Simulation summary

[r²SCAN] intermetallic SrMg8Ir4 in I4/mmm: distance between the nearest magnesium and iridium atoms = 2.72 Å, distance between the nearest strontium and magnesium atoms = 3.07 Å